Crystal; Space group; Method; Result
Cu2NiSn; Pmmn; DFT (r2SCAN); "avg. Bader charge (Cu) -0.06 e; avg. Bader charge (Ni) -0.25 e; avg. Bader charge (Sn) 0.36 e"
Rb₂HgZn₂Br₆; P1̄, no. 2; r²SCAN+rVV10; "avg. Bader charge (Rb) 0.86 e; avg. Bader charge (Hg) -0.02 e; avg. Bader charge (Zn) 1.02 e; avg. Bader charge (Br) -0.62 e"
BaMnCm₂S₅; I4/mcm, no. 140; DFT (r2SCAN); "avg. Bader charge (Ba) 1.52 e; avg. Bader charge (Mn) 1.16 e; average Bader charge of Cm 1.85 e; avg. Bader charge (S) -1.28 e"
Nb3AuGa; P213; DFT (r2SCAN); "avg. Bader charge (Nb) 0.57 e; avg. Bader charge (Au) -1.51 e; avg. Bader charge (Ga) -0.20 e"
Mg₂Zr; C2/m, no. 12; DFT (r2SCAN); "avg. Bader charge (Mg) 0.62 e; avg. Bader charge (Zr) -1.23 e"
K₂TcI₂Br₄; C2/m, no. 12; r²SCAN+rVV10; "avg. Bader charge (K) 0.86 e; avg. Bader charge (Tc) 1.30 e; avg. Bader charge (I) -0.43 e; avg. Bader charge (Br) -0.54 e"
Hf2TaSi2; P4/mbm; DFT (r2SCAN); "avg. Bader charge (Hf) 1.38 e; avg. Bader charge (Ta) 0.30 e; avg. Bader charge (Si) -1.53 e"
TiCo₃B₂; P6/mmm, no. 191; DFT (r2SCAN); "avg. Bader charge (Ti) 1.52 e; avg. Bader charge (Co) -0.26 e; avg. Bader charge (B) -0.37 e"
La₄Pt₃Au₅; Pm, no. 6; DFT (r2SCAN); "avg. Bader charge (La) 1.64 e; avg. Bader charge (Pt) -1.07 e; avg. Bader charge (Au) -0.67 e"
C₁₄H₁₆N₈O₄Pt; P1̄, no. 2; r²SCAN+rVV10; "avg. Bader charge (Pt) 1.50 e; avg. Bader charge (C) 0.38 e; avg. Bader charge (O) -1.18 e; avg. Bader charge (N) -0.44 e; avg. Bader charge (H) 0.09 e"
YPtZn; P6̄2m, no. 189; DFT (r2SCAN); "avg. Bader charge (Y) 1.75 e; avg. Bader charge (Pt) -1.79 e; avg. Bader charge (Zn) 0.04 e"
FeCoGaAl; Pmmm; DFT (r2SCAN); "avg. Bader charge (Fe) -0.88 e; avg. Bader charge (Co) -0.98 e; avg. Bader charge (Ga) 0.03 e; avg. Bader charge (Al) 1.84 e"
Sr₅Ag₂N; Fmmm, no. 69; r²SCAN+rVV10; "avg. Bader charge (Sr) 1.00 e; avg. Bader charge (Ag) -1.49 e; avg. Bader charge (N) -2.04 e"
ordered Hg₀.₂₅Cd₀.₇₅Se; Pmn2₁, no. 31; r²SCAN+rVV10; "avg. Bader charge (Hg) 0.45 e; avg. Bader charge (Cd) 0.81 e; avg. Bader charge (Se) -0.72 e"
CrPd₉Zn₂; P4/mmm, no. 123; DFT (r2SCAN); "avg. Bader charge (Cr) 1.04 e; avg. Bader charge (Pd) -0.24 e; avg. Bader charge (Zn) 0.57 e"
MnFeSe₂; P4̄m2, no. 115; r²SCAN+rVV10; "avg. Bader charge (Mn) 0.96 e; avg. Bader charge (Fe) 0.77 e; avg. Bader charge (Se) -0.87 e"